- reaction Zr(CH3O)(MeCp)(CH3)* → Zr(CH3O)(CH3)* + (MeCp)* on Si-terminated ZrSi2(021) (axes c < a < b): RPBE//rev-vdW-DF2 activation energy (E_a) relative to the adsorbed reactant state 1.73 eV
- H loss from adsorbed AlH(CH3)2 to give Al(CH3)2* and H* on the Al/Ni termination of NiAl(110) after preadsorption of 3.2 PF3/nm², 0.94 nm² cell: RPBE//rev-vdW-DF2 activation energy (E_a) relative to the adsorbed reactant state 0.05 eV, activation energy of the reverse reaction from the separately adsorbed products 0.22 eV, TS energy vs. gas-phase reactant -0.42 eV, change in transition-state energy from the clean surface, with both energies relative to the gas 0.59 eV
- the reaction Al(C2H5)I2* → AlI2* + C2H5* on Al/Cu-terminated θ-CuAl2(101): r²SCAN+rVV10//rev-vdW-DF2 (remark: the same calculation in rev-vdW-DF2 missed its lab check) activation energy (E_a) relative to the adsorbed reactant state 0.66 eV, TS energy vs. gas-phase reactant -1.42 eV
- the reaction Mo(CH2CHCHCH2)3* → Mo(CH2CHCHCH2)2(CH2CHCHCH)* + H* on Mo(110) precovered with 9.1 NH per nm², 1.75 nm² cell: optB88-vdW//rev-vdW-DF2 (remark: the same calculation in rev-vdW-DF2 missed its lab check on clean surfaces' barriers; an adsorbed state may be short-lived; the layer has a lower arrangement that the search missed; the barrier may be too low, as DFT didn't follow the whole path) activation energy (E_a) relative to the adsorbed reactant state 0.99 eV
- reaction HCOOH* → HCO* + OH* on Ir(111) precovered with 1.9 hfac per nm², 1.61 nm² cell, hfac: hexafluoroacetylacetonate: RPBE//rev-vdW-DF2 (remark: the reactant is unbound in this method, so this means little) activation energy (E_a) relative to the adsorbed reactant state 1.17 eV
- surface step [CH3][N]1[Si]2[N]([CH3])[C]12[CH3]* → cyclo[C(CH3)N(CH3)SiN(CH3)]* on Ni(111): r²SCAN+rVV10//rev-vdW-DF2 (remark: the same calculation in rev-vdW-DF2 missed its lab check; an earlier saddle may be higher; further bonds break past the saddle) activation energy (E_a) relative to the adsorbed reactant state 0.75 eV
- Hf(NH3)Br2* → Hf(NH2)Br2* + H* on Hf/N-terminated HfN(100): optB88-vdW//rev-vdW-DF2 (remark: the same calculation in rev-vdW-DF2 missed its lab check; the barrier may be too low, as DFT didn't follow the whole path) activation energy (E_a) relative to the adsorbed reactant state 0.63 eV
- SiH3CH3(ads) → SiH2CH3(ads) + H(ads) on Si-terminated Mo3Si(110), CO-precovered at 3.0 nm⁻², 1.35 nm² cell: optB88-vdW//rev-vdW-DF2 (remark: the same calculation in rev-vdW-DF2 missed its lab check on clean surfaces' barriers) activation energy (E_a) relative to the adsorbed reactant state 0.24 eV, activation energy of the reverse reaction from the separately adsorbed products 0.20 eV, TS energy vs. gas-phase reactant -1.04 eV, change in transition-state energy from the clean surface, with both energies relative to the gas -0.12 eV